Computed values

With DFT (r2SCAN), we obtain for Mg at Hf's lattice site in an m-HfO2(010) stack between TiN(001) electrodes, excess O 3.7 nm⁻² (interface 1, m-HfO2 side, 3.2 Å from the electrode's surface plane, site bonded to 6 O, 9.4×10¹³ /cm²) (remark: one site in one model; only its sign was checked against measurements) a ΔSBH for electrons (positive = increase in effective work function) of 0.21 eV.
Calculations on an interstitial H atom in a stack of amorphous Al2O3 between two W(110) electrodes, with 6.2 excess O atoms per nm² (in the electrode, 3.8 Å from interface 1, 8.8×10¹³ cm⁻²) with DFT (r2SCAN) (remark: one site in one model; only its sign was checked against measurements) yield a ΔSBH for electrons (positive = increase in effective work function) of 0.02 eV.
Calculations on Al on Hf's site in a stack of amorphous HfO2 between TaN(001) electrodes with 4.8 more O per nm² (2.7 Å from the electrode's outer plane at interface 1, at a site bonded to 1 N + 6 O, 8.0×10¹³ per cm²) with hybrid DFT (HSE06) (remark: one site in one model; includes a wider rearrangement of the stack; only its sign was checked against measurements) yield a ΔSBH for electrons (positive = increase in effective work function) of 0.10 eV.
Calculations on a Ti vacancy in a stack of orthorhombic Hf0.5Zr0.5O2 between TiN(111) electrodes with 5.6 more O per nm² (at interface 1 in the electrode's terminating plane, bound to 3 N + 3 O, defect density 6.3×10¹³ per cm²) with LAK (remark: one site in one model; the oxide holds a little charge at the Fermi level; only its sign was checked against measurements) yield a ΔSBH for electrons (positive = increase in effective work function) of 0.11 eV.
Calculations on interstitial B in a stack of monoclinic HfO2(001) sandwiched between Ti3AlC(001) electrodes (interface 1, outermost electrode plane, sheet density 7.5×10¹³ cm⁻²) with LAK (remark: one site in one model; only its sign was checked against measurements) yield a ΔSBH for electrons (positive = increase in effective work function) of 0.09 eV.
Calculations on Y on Si's site in a stack of amorphous SiO2 between Ru(0001) electrodes with 1.1 more O per nm² (2.6 Å from the electrode's outer plane at interface 1, at a site bonded to 4 O, 10.5×10¹³ per cm²) with hybrid DFT (HSE06) (remark: one site in one model; another form of the defect shifts it differently; run without spin; only its sign was checked against measurements) yield a ΔSBH for electrons (positive = increase in effective work function) of 0.64 eV.
Calculations on an interstitial C atom in a stack of amorphous SiO2 between two Mo(110) electrodes, with 1.8 excess O atoms per nm² (interface 1, outermost electrode plane, sheet density 8.9×10¹³ cm⁻²) with LAK (remark: one site in one model; includes a wider rearrangement of the stack; only its sign was checked against measurements) yield a ΔSBH for electrons (positive = increase in effective work function) of -0.10 eV.
Calculations on C on O's site in a stack of monoclinic ZrO2(010) between TiN(001) electrodes (3.1 Å from the electrode's outer plane at interface 1, in the monoclinic ZrO2, at a site bonded to 1 Ti + 2 Zr, 9.2×10¹³ per cm²) with hybrid DFT (HSE06) (remark: one site in one model; the defect moves or rebonds away from this site; includes a wider rearrangement of the stack; another form of the defect shifts it differently; only its sign was checked against measurements) yield a ΔSBH for electrons (positive = increase in effective work function) of 0.43 eV.